{"compound": "thermal ALD cycle [RhCl(PF₃)₂]2/purge/HCHO/purge for Rh growth on Rh(111)", "system": "doses: 10 Pa for 2 s then 100 Pa for 10 s, with 5 s purges", "method": "a mean-field microkinetic model on RPBE//rev-vdW-DF2 (worse than guessing on published processes)", "remark": "this model missed its lab check; self-limited growth", "net Rh growth per cycle (200 °C) [atoms/nm²]": 3.7, "net Rh growth per cycle (300 °C) [atoms/nm²]": 6.8}